DFT results

compound	symmetry	case	observed	theory	result
VMo2TaSe8	P3m1, trigonal	-1.5% [11-20] uniaxial strain	-	LDA	N(E) within ~0.4 eV of EF 0.334 states/eV per atom; spin polarization ratio near the Fermi energy -7.32 %; highest spin moment of any atom 0.852 Bohr magnetons
URh2Si2	I4/mmm, tetragonal	under biaxial strain of +1.2% in the (110) plane	unstrained URh2Si2 (ThCr2Si2 type, I4/mmm): ordered moment = 2 μB (for U)	optB86b-vdW	N(E) within ~0.4 eV of EF 1.419 states/eV per atom; highest spin moment of any atom 1.751 Bohr magnetons
Y2Co6Al3B	P-6m2, hexagonal	-1% [0001] uniaxial strain	-	r²SCAN	N(E) within ~0.4 eV of EF 0.678 states/eV per atom; highest spin moment of any atom 0.829 Bohr magnetons
Ag2NiRhAl2	P4mm, tetragonal	at 5 GPa	-	revTPSS	N(E) within ~0.4 eV of EF 0.591 states/eV per atom
Ti2Nb6C4AsP3	Cm, monoclinic	-	-	HSE	N(E) within ~0.4 eV of EF 0.241 states/eV per atom
Ni5In2	Cccm, orthorhombic	-	-	r2SCAN+rVV10	N(E) within ~0.4 eV of EF 0.934 states/eV per atom
TaW2	P6_3/mmc, hexagonal	-	-	vdW-DF-C09	N(E) within ~0.4 eV of EF 0.827 states/eV per atom
Ta4FeP	P4/mcc, tetragonal	under biaxial strain of -2.4% in the (001) plane	-	r²SCAN	N(E) within ~0.4 eV of EF 0.746 states/eV per atom; strain energy Es 26.22 meV/atom; average in-plane stress (tensile positive) -11.16 GPa